DFT results

| Compound | Symmetry | Case | Theory | Remark | Result |
|---|---|---|---|---|---|
| M-phase (P21/c) Hf$_{0.5}$Zr$_{0.5}$O$_{2}$ (011) film with 8 layers of metal ions and vacuum on both sides | - | Hf planes alternating with Zr planes, no capping or adsorbates | HSE06 on r2SCAN+rVV10 geometries | not checked against measurements; the k-mesh can miss a band edge | E$_{vac}$ − E$_{CBM}$(bulk) averaged over both faces 1.62 eV |
| B_Ga–Sc_Ga defect pair at the (10$\bar{1}$0) 180° domain wall in wurtzite GaN | - | zigzag inversion domain boundary IDB*, charge state 0, defect at fractional coordinates (0.333, 0.667, 0) and (-0.667, -0.333, 0) of the non-polar parent cell, one defect per 99 Å² of wall | r2SCAN+rVV10 | - | minimum Sc bond length in the lower-energy domain 2.04 Å; net atomic charge of Sc from Bader analysis, preferred domain 1.90 e |
| an isolated pair of neutral Se and Os atoms | - | lowest electronic state found, head-on collision, by centre-of-mass energy | scalar-relativistic ωB97M-V | not checked against measurements; lacks spin-orbit coupling, which matters here | r$_{min}$ at 1 eV 1.775 Å; r$_{min}$ at 3 eV 1.711 Å; r$_{min}$ at 10 eV 1.574 Å; r$_{min}$ at 30 eV 1.391 Å; r$_{min}$ at 100 eV 1.150 Å |
| the aqueous oxidation of the Ga-As bond of Ga(OH)2(H2O)-AsH2 (a cluster model of GaAs) by Br2 | - | 3 further explicit waters, etchant at 1 mol/L, multistep oxidation | PBE0-D3(BJ)/SMD//B3LYP-D4 | this method missed its lab check; the change with temperature is unreliable; rough, as its top isn't a saddle; the metal has fewer neighbors than in many solids, so may react far more easily than its film; the metal may hold too few waters; ωB97M-V's barriers on metals are below measured ones | per-bond log10 TST rate (rate in s⁻¹) for 1 M etchant at T = 80 °C 10.5 |
| decomposition of surface-bound CH$_{3}$ to surface-bound CH$_{2}$ and hydrogen adatom on Mo(111) | - | - | r2SCAN+rVV10//rev-vdW-DF2 | the same calculation in rev-vdW-DF2 missed its lab check | barrier height from the adsorbed reactant to the transition state 0.77 eV |
| gas-phase dissociative electron attachment e⁻ + CoCp(CO)(NH3) → CoCp(NH3)⁻ (as loosely held pieces) + CO | - | - | PBE0-D3(BJ)//ωB97X-D3(BJ) | not checked against measurements; a ground state's spin is unsure; a structure keeps a stray imaginary mode | thermochemical threshold E$_{th}$(0 K) 1.72 eV |
| AlN | - | Li–H complex (Li$_{Al}$–H$_{i}$), ground-state structure at each charge state q | HSE06 | the spin is unsure; not checked against measurements | (+/0) thermodynamic transition level above the valence band edge 0.52 eV; pressure derivative of the (+1/0) level position above the valence-band maximum -5 meV/GPa; pressure coefficient of the (+1/0) transition level relative to the conduction band, as depth below the CBM 49 meV/GPa |
| the reaction AlHI* → AlH* + I* on Al-terminated Al3Ti(110) | - | - | rev-vdW-DF2 | - | Al-I bond length in the transition state (breaking bond) 3.19 Å; magnitude of the TS imaginary frequency with the slab atoms held fixed 26 cm-1; total net Bader charge of the adsorbed species in the TS geometry -0.68 e; ZPE correction to the forward barrier -0.02 eV |
| initially bare anatase TiO2(101), after replacing 0.9 O per nm² by S | - | periodic surface cell, 1.16 nm² in area | r2SCAN+rVV10 | from a provisional projection | average S–Ti ICOHP of added S bonded to 2 Ti -4.27 eV; mean ICOBI per S–Ti bond, added S with 2 Ti neighbours 1.03 |
| the Σ19 (532)[-111] symmetric tilt grain boundary in diamond-cubic Ge | - | - | r2SCAN | not checked against measurements | work of cohesion of the perfect crystal across the grain-boundary planes 2.38 J m⁻² |
| 4H-SiC | No. 186 | Ti–vacancy complex (Ti$_{Si}$–V$_{C}$), hk configuration, C(h) and Si(k) sites, total magnetic moment 1 μ_B for q = +1 and 0 μ_B for q = 0 | HISS | the spin is unsure; a lower electronic state was found; such values missed their lab check | FWHM at 0 K of the luminescence from electron capture by a centre of charge +1 0.42 eV; emission FWHM at 0 K for hole capture in charge state 0 0.40 eV |
| reaction SbO$_{2}$(g) + e⁻ → SbO⁻(g) + O(g) | - | - | ωB97M-V//ωB97X-D3(BJ) | not checked against measurements | thermochemical threshold E$_{th}$(0 K) 1.50 eV |
| amorphous gallium zinc oxide with an atomic Ga:Zn ratio of 2:1 | - | Ga atom (neighbours O at 1.85, 1.85, 1.86 and 1.87 Å; nearest metal Zn at 2.82 Å; 7.81 Å from the defect) at an O vacancy holding one H (charge 0; as H on metal; the missing O was bonded to 2 Ga and 1 Zn; nearest metals Ga at 1.9 Å, Ga at 2.0 Å, Zn at 2.1 Å, Ga at 2.6 Å and Zn at 3.1 Å) | LAK on r2SCAN geometries | not checked against measurements; a learned potential made the glass; the isotropic part lacks core polarization; this form is never the stable one in HSE06 | Ga-69 isotropic HFCC 85.7 MHz; ⁶⁹Ga principal HFCC (smallest in magnitude) 81.9 MHz; intermediate-magnitude principal component of the gallium-69 hyperfine interaction 82.2 MHz; principal ⁶⁹Ga HFCC (largest in magnitude) 92.8 MHz |
| Rh | No. 225 | substitutional Ir (Ir$_{Rh}$) | RPBE + defect scattering theory | spin-orbit coupling would change it | residual resistivity per atomic percent in the dilute limit 0.161 μΩ cm per at.% |
| cleavage of the Si–Si bond in the Si cluster model Si(SiH$_{3}$)$_{2}$(OH)-SiH$_{3}$ by HF in water | - | associative pathway, 3 additional explicit waters, etchant concentration 1 mol/L | PBE0-D3(BJ)/SMD//B3LYP-D4 | this method missed its lab check | reactant-complex free energy at 25 °C, referenced to the free reactants 13.9 kJ mol⁻¹; Gibbs free energy of the first transition state (Si-F bond formation and 2 H transfers) relative to the separated reactants at 25 °C 66.1 kJ mol⁻¹; free energy of the adduct intermediate relative to the isolated reactants at 25 °C 69.0 kJ mol⁻¹; free energy of the second transition state (Si–Si bond breaking, 2 hydrogen transfers) with respect to the isolated reactants at 25 °C 97.1 kJ mol⁻¹; Gibbs free energy of the product complex relative to the separated reactants at 25 °C -60.3 kJ mol⁻¹ |
| amorphous In-Ga-Zn oxide (In:Ga:Zn = 1:4:1) | - | O atom (bonded to 3 Ga at 1.86 to 1.92 Å), defect-free, quenched sample 2 | r2SCAN with semicore states | such values missed their lab check; a learned potential made the glass | ¹⁷O NMR quadrupolar coupling parameter C_Q 5.59 MHz |
| gaseous Sn(O)Me2 | - | name: dimethyloxotin | CCSD(T)//ωB97X-D3(BJ) | not checked against measurements | first vertical ionization energy 8.74 eV; electron affinity (adiabatic) 1.18 eV; VDE of the anion 2.02 eV |
| the reaction Ni(EtCp)2(g) + 2 SiH3CH3(g) → NiSi2(s) + 2 cyclo[C(CCH2)CHCHCHCH](g) + 6 H2(g) + 2 CH3(g) | - | - | RPBE//rev-vdW-DF2 | this method missed its lab check, putting depositions too far uphill | ΔE$_{rxn}$ (electronic) 7.81 eV; thermodynamic driving force as ΔG of reaction at 200 °C, each gas at 1 bar 2.38 eV; thermodynamic driving force as ΔG of reaction at 300 °C, each gas at 1 bar 1.47 eV; thermodynamic driving force as ΔG of reaction at 400 °C, each gas at 1 bar 0.55 eV |
| amorphous SiO$_{2}$ surface at a coverage of 4.1 OH per nm² | - | N atom (in a molecule with no bond to the surface; bonded to H, N and C) of intact adsorbed benzotriazole, adsorbate coverage of 0.69 per nm² | PBEsol ΔSCF on r2SCAN+rVV10 geometries | not checked against measurements; one small patch, and a learned potential made the glass; the surface is metastable, as it has a lower form | core-level N 1s binding-energy shift (relative to N bonded to H, C and N in gaseous benzotriazole) 0.01 eV |
| HF adsorbed on hydroxylated rutile SnO2(110), with 4.7 terminal OH and 4.7 bridging OH per nm² | - | coverage 0.78 per nm², intact | r2SCAN+rVV10 | partly dissociated, with a bond stretched by over 18% | shortest adsorbate–surface H–O distance 1.25 Å; closest H···O hydrogen-bonding contact, adsorbate F-H as donor 1.25 Å; largest adsorption-induced change in F-H bond length 0.167 Å |
| two-layer SnS$_{2}$ in antiparallel alignment with one layer translated half the way from AbC AcB to AbC BaC stacking | - | strain: +4% biaxial, stacking order: bottom → top, anions: uppercase | rev-vdW-DF2 | not checked against measurements; sensitive to the choice of valence shells | energy measured from that of the AbC AcB stacking sequence 26.13 meV per unit cell; vertical separation between the closest atomic planes of neighboring layers 2.988 Å |
| the fourth transition state in the aqueous cleavage of the Si-O bond of Si(OSiH3)F2-OSiH3 (a cluster model of SiO2) by F⁻ | - | 3 further explicit waters, etchant at 1 mol/L, associative path; at this point: Si-O breaks | ωB97M-V/SMD//B3LYP-D4 | - | WBI of the Si–O bond to the leaving group 0.13; IAO partial charge of the central Si 1.96 e; IAO atomic charge on the departing O atom -0.89 e |
| elementary step SiCl* → Cl* + Si* on the (111) surface of NiSi terminated by both Ni and Si | - | - | optB88-vdW//rev-vdW-DF2 | the same calculation in rev-vdW-DF2 missed its lab check | barrier height from the adsorbed reactant to the transition state 0.72 eV |
| N dangling bond (backed by two Si) near the interface of nitrided SiO2 on Si0.75Ge0.25(110) strained to Si | - | 0.3 Å into the amorphous SiO2 from interface 2, total charge 0, reaction: N• + H2 → N-H + H | RPBE | one path at one site in one model; the released atom ends up bonded, not free; the reactants have a lower arrangement; not checked against measurements | E$_{TS}$ − E$_{IS}$ 0.74 eV; energy change of the reaction (products minus reactants) -0.97 eV |